| formula | symmetry | system | functional | result |
|---|---|---|---|---|
| Na2H2PCl | Pm | - | PET-OMat-S (machine-learned potential) | energy of formation -0.67 eV/atom |
| GaN (gallium(III) nitride) | - | +1% uniaxial strain along [1-100] | GFN1-xTB (tight binding) | lowest optical phonon at the zone centre (negative if imaginary) 96.86 cm⁻¹ |